Simulation summary

rhombohedral magnesium carbodiimide [R-3m], -2% (0001) biaxial strain
functional: DFT (PBEsol)
remark: without LO-TO splitting
highest Γ-point phonon frequency: 2166 cm^-1